Calculated properties

- monoclinic HfO2, C-La pair (C_O–La_Hf), charge +2, spin 1/2, on the O site with 3 Hf at a mean 2.08 Å, about C1 symmetry, nucleus: Hf with 7 O at 2.02 to 2.27 Å, 3.21 Å from the atom with the most spin: r²SCAN on HSE06 geometries (remark: the isotropic part lacks core polarization) isotropic ¹⁷⁷Hf hyperfine coupling a 30.8 MHz, axial ¹⁷⁷Hf hyperfine coupling b (A∥ = a + 2b) 1.89 MHz